Calculated properties

Within HSEsol, hexagonal SnTaS₂ [P6₃/mmc] is found to have a mass density of 7.47 g/cm3 and a decomposition energy (negative if stable) of -1 meV/atom. As measured, it has a density of 7.31 g/cm³ (density from cell, neutron powder diffraction).
CuFeS2 [P-42m] was studied in DFT-r2SCAN, where its mass density equals 4.00 g/cm3, its decomposition energy (negative if stable) equals 34 meV/atom and its cohesive energy equals 4.12 eV/atom. In the lab, CuFeS2 (chalcopyrite, I-42d) shows a density of 4.088 g/cm³.
sulvanite Cu₃NbTe₄ was studied in r2SCAN+rVV10, where its mass density equals 6.40 g/cm3, its decomposition energy (negative if stable) equals -77 meV/atom and its cohesive energy equals 3.98 eV/atom.
Within r2SCAN+D3, monoclinic CaGa₂Se₄ [Cc] is found to have a mass density of 4.65 g/cm3 and a decomposition energy (negative if stable) of 42 meV/atom. Experiment gives CaGa2Se4 (BaIn2Se4 type, Fddd) a density of 4.68 g/cm³ (directly measured density).
Ca3Ge [Pnma] was studied in DFT-PBE, where its mass density equals 2.47 g/cm3, its cohesive energy equals 2.78 eV/atom and its D(E_F) equals 0.40 per eV per atom.
cubic LiMg₆GaO₈ [Fm3̄m] was studied in DFT-HSE06, where its mass density equals 3.97 g/cm3 and its decomposition energy (negative if stable) equals 11 meV/atom.
Within DFT-r2SCAN, HgTa3S6 [P-62m] (no spin) is found to have a mass density of 6.88 g/cm3, a cohesive energy of 5.27 eV/atom and a D(E_F) of 0.33 per eV per atom.
Within DFT-r2SCAN, monoclinic AgFe(SO₄)₂ [C2/m] is found to have a mass density of 3.86 g/cm3, a decomposition energy (negative if stable) of 0 meV/atom and a cohesive energy of 4.37 eV/atom.
Within DFT-r2SCAN, hexagonal TiWC₂ [P6₃/mmc] is found to have a mass density of 10.44 g/cm3, a decomposition energy (negative if stable) of -18 meV/atom, a cohesive energy of 7.58 eV/atom and a D(E_F) of 0.11 per eV per atom.
Within r2SCAN+U, tetragonal La2CoO4 [I4/mmm] is found to have a mass density of 6.94 g/cm3 and a decomposition energy (negative if stable) of 26 meV/atom.
Sr3Mn2O8 [R-3m] was studied in r2SCAN+U, where its mass density equals 4.66 g/cm3 and its decomposition energy (negative if stable) equals 30 meV/atom.
triclinic LiMoF₄ [P1̄] was studied in DFT-PBE, where its mass density equals 4.09 g/cm3, its decomposition energy (negative if stable) equals 27 meV/atom and its cohesive energy equals 4.59 eV/atom.
Within DFT-r2SCAN, tetragonal Sr₂Co₂NiSi₅ [P4mm] is found to have a mass density of 4.89 g/cm3, a decomposition energy (negative if stable) of 150 meV/atom, a cohesive energy of 4.48 eV/atom and a D(E_F) of 0.41 per eV per atom.
Within DFT-PBE, orthorhombic NdRu₂B₂ [Fddd] is found to have a mass density of 8.18 g/cm3, a decomposition energy (negative if stable) of -57 meV/atom and a D(E_F) of 0.44 per eV per atom.
Within DFT-r2SCAN, orthorhombic LiCu₂O₂ [Pnma] is found to have a mass density of 5.51 g/cm3, a decomposition energy (negative if stable) of -19 meV/atom and a cohesive energy of 4.11 eV/atom.
Within DFT-PBE, orthorhombic BaZnS₂ [Pnma] is found to have a mass density of 4.38 g/cm3, a decomposition energy (negative if stable) of 33 meV/atom and a cohesive energy of 3.73 eV/atom.